First-principles data

With PW6B95-D3(BJ)//ωB97X-D3(BJ), we obtain for an intermediate of the gas-phase silylation PtCl2(CO)2 + SiHCl3 → Pt(SiCl3)Cl(CO)2 + HCl (singlet, whose only reacting bonds are the old Pt-Cl and the new Pt-Si) (remark: not checked against measurements) a relative enthalpy ΔH at 298 K (isolated reactants taken as zero) of 41.5 kJ/mol.